Calculated properties

## tetragonal germanium oxide, vacancy–As complex (V_{O}–As_{Ge}), in its lowest form at each charge
r²SCAN results
remark: its two charges lie on unlike sites or axes; one charge would lose its carrier to a band; not checked against measurements
charge-state transition level (+1/-1) referenced to the VBM: 2.65 eV
pressure derivative of the (+1/-1) level position above the valence-band maximum: 9 meV/GPa
pressure derivative of the (+1/-1) level depth below the conduction-band minimum: 42 meV/GPa